First-principles data

| formula | symmetry | system | theory | remark | result |
|---|---|---|---|---|---|
| rhombohedral Zn3MoO6 | R3, #146 | +2% biaxial strain in the (0001) plane | HSE06 | - | calculated lowest direct bandgap 3.440 eV |
| hexagonal ZrCu2Ga | P63/mmc, #194 | - | PBEsol | - | N(E) within ~0.2 eV of EF 0.433 states/eV per atom; GH 65.45 GPa; Young's modulus (Voigt–Reuss–Hill average) 170.5 GPa; C11 232.4 GPa; C12 109.0 GPa; C13 95.63 GPa |
| LiThNSe | R-3m | - | PBEsol | - | ΔHf -1.7 eV/atom |
| monoclinic VMoSi3Ge | Cm, #8 | +3% biaxial strain in the (100) plane | LDA | - | N(E) within ~0.2 eV of EF 0.363 states/eV per atom; strain energy per atom 29.62 meV atom⁻¹; ⟨σ∥⟩ (tension positive) 11.46 GPa |
| tetragonal ZrAuAl2 | P4/mmm, #123 | - | HSE06 | - | Debye temperature ΘD from the average sound velocity 369.4 K |
| Sc3Ti3Ru2Al4 | I4/mmm | - | r2SCAN | - | mass density 4.874 g cm⁻³; mean nearest-neighbour distance 2.757 Å; cell parameter a 4.536 Å; unit cell dimension c 19.48 Å; Sc–neighbour distance averaged over the 14 closest atoms 2.975 Å; Ti–neighbour distance averaged over the 14 closest atoms 2.976 Å |
| CaYSn2 | Amm2 | - | TPSS | - | ΔHf -0.7 eV/atom |
| monoclinic GeSeH2 | Cm, #8 | - | vdW-DF3-opt2 | - | calculated bandgap 2.0 eV |
| rhombohedral MgCu2WO6 | R3, #146 | - | LDA | - | max. atomic spin moment ms 0.574 μ_B |
| rhombohedral TaW6 | R-3m, #166 | - | r2SCAN+D3(BJ)-ATM | - | V/N 16 Å³/atom |
| rhombohedral InPbSb2 | R-3m, #166 | - | PET-OMat-S (machine-learned potential) | - | wavenumber of the lowest-lying optical phonon at the Brillouin zone centre (negative if imaginary) 61.27 cm^-1 |
| trigonal Mg2Hg2SSe3 | P3m1, #156 | -3% biaxial strain in the (10-10) plane, other dimensions held | PBEsol | - | strain energy per atom 17.61 meV atom⁻¹; ⟨σ∥⟩ (tension positive) -3.739 GPa |
| monoclinic TaAu5 | C2/m, #12 | at 12 GPa | PET-OMAD-S (machine-learned potential) | - | wavenumber of the lowest-lying optical phonon at the Brillouin zone centre (negative if imaginary) 51.70 cm^-1 |
| tetragonal Ta4RhAu3 | I4/mmm, #139 | - | AM05 | - | N(E) within ~0.2 eV of EF 0.610 states/eV per atom |
| orthorhombic CrRh2 | Immm, #71 | on the lattice of MoRh2 | r2SCAN | doubtful | N(E) within ~0.2 eV of EF 1.000 states/eV per atom; mean Fermi velocity ⟨vF⟩ 3.714 10⁵ m/s; spin polarisation near the Fermi level 23.75 %; max. atomic spin moment ms 3.176 μ_B |
| tetragonal CoPt2Ni | P4/mmm, #123 | - | LDA | - | V/N 13 Å³/atom |
| RbKCu2Se2 | P-3m1 | - | PBEsol | - | V/N 24 Å³/atom |
| zinc-blende SiGe | F-43m | +2.4% biaxial strain in the (111) plane | WC | - | V/N 22 Å³/atom |
| 1T-VSe2 | P-3m1 | +3% shear strain between [1-100] and [11-20] | r2SCAN+D3(BJ) | - | N(E) within ~0.2 eV of EF 0.428 states/eV per atom; mean Fermi velocity ⟨vF⟩ 2.306 10⁵ m/s; spin polarisation near the Fermi level 78.40 %; max. atomic spin moment ms 1.312 μ_B; strain energy per atom -0.186 meV atom⁻¹; shearing stress (τ) 0.407 GPa |
| GaAl4P5 | I-4 | - | PBEsol+D3(BJ) | doubtful: it includes the strain energy of another functional's geometry | ΔHf -0.5 eV/atom |
| tetragonal Li3NbO4 | I4/mmm, #139 | +1.5% biaxial strain in the (110) plane, other dimensions held | vdW-DF2 | - | calculated bandgap 1.1 eV |
| tetragonal Rb2MoOBr5 | I4mm, #107 | on the lattice of Cs2MoOBr5 | DD-PBE0 | - | calculated bandgap 4.0 eV |
| orthorhombic Mg3GeO | Imma, #74 | - | rev-vdW-DF2 | - | N(E) within ~0.4 eV of EF 0.088 states/eV per atom |
| monoclinic PbZn5S4Te2 | Cm, #8 | - | HSE06 | - | V/N 25 Å³/atom |